Na2PH (space group I4mm); PBEsol; directional harmonic mean hole mass ⟨1/mh*⟩⁻¹: 0.474 m_0; polycrystalline shear modulus in the Voigt-Reuss-Hill approximation: 12.42 GPa; VRH-averaged elastic modulus E: 31.44 GPa; C11: 51.90 GPa; C12: 8.88 GPa
LiHfRhPb (space group F-43m, no. 216); LDA; directional harmonic mean hole mass ⟨1/mh*⟩⁻¹: 0.572 m_0; polycrystalline shear modulus in the Voigt-Reuss-Hill approximation: 61.22 GPa; VRH-averaged elastic modulus E: 160.5 GPa; C11: 192.1 GPa; C12: 116.1 GPa
Li2TiF6 (space group P-31m, no. 162); MS2; directional harmonic mean hole mass ⟨1/mh*⟩⁻¹: 2.177 m_0
Ga4CO4 (space group Cmc2_1, no. 36); r2SCAN (remark: doubtful); directional harmonic mean hole mass ⟨1/mh*⟩⁻¹: 0.854 m_0
BaTiN2 (space group P4/nmm, no. 129); PBEsol (remark: doubtful: two programs disagree under PBEsol); directional harmonic mean hole mass ⟨1/mh*⟩⁻¹: 0.772 m_0
ScBiO4 (space group P2/c, no. 13); r2SCAN (remark: doubtful); directional harmonic mean hole mass ⟨1/mh*⟩⁻¹: 2.277 m_0
Cd2Si2As3N (space group C2, no. 5); r2SCAN; directional harmonic mean hole mass ⟨1/mh*⟩⁻¹: 0.592 m_0; CdSiAs2–CdSiN2 mixing energy (I-42d endmembers as reference): 104.8 meV per atom
Li4MgZn3As4 (space group P-43m); MN12-L; directional harmonic mean hole mass ⟨1/mh*⟩⁻¹: 0.215 m_0
filled β-cristobalite-type CsTaN2 (space group Fd-3m); TASK (remark: doubtful); directional harmonic mean hole mass ⟨1/mh*⟩⁻¹: 0.537 m_0
CaMg3Si2 (space group Pn-3m, no. 224); PBEsol (remark: doubtful: the gap is so narrow that the bands may be inverted); directional harmonic mean hole mass ⟨1/mh*⟩⁻¹: 0.281 m_0
MgAgAlTe3 (space group Cm, no. 8); PBEsol (remark: doubtful); directional harmonic mean hole mass ⟨1/mh*⟩⁻¹: 0.606 m_0
KNa3C4N4 (space group Fmm2, no. 42); r2SCAN; directional harmonic mean hole mass ⟨1/mh*⟩⁻¹: 4.215 m_0; largest normal-mode wavenumber at the simulation cell's Brillouin-zone center: 2151 1/cm
Na3BiSe4 (space group I-42m, no. 121); SCAN (remark: doubtful); directional harmonic mean hole mass ⟨1/mh*⟩⁻¹: 1.571 m_0
KCaSb (space group P4/nmm, no. 129); WC (remark: doubtful); directional harmonic mean hole mass ⟨1/mh*⟩⁻¹: 2.231 m_0
NaInS2 (space group P-3m1, no. 164); LMBJ; directional harmonic mean hole mass ⟨1/mh*⟩⁻¹: 0.903 m_0
Mg5Se2Te3 (space group I-4m2, no. 119); r2SCAN+D4 (remark: doubtful); directional harmonic mean hole mass ⟨1/mh*⟩⁻¹: 0.586 m_0